Calculated properties

Ba₂SnO₄(001) [I4/mmm] covered by NiSi₂(110) [Fm-3m] / r²SCAN+rVV10 / shortest distance across the interface 1.69 Å / interface dipole 2.85 eV
I4/mcm Co2B(101) on Cmce KO(110) / r²SCAN+rVV10 with HSE06 band edges (remark: this method failed a lab check: a barrier's change between two metals on one substrate) / Ec − EF at the interface 2.46 eV / EF − Ev at the interface 1.77 eV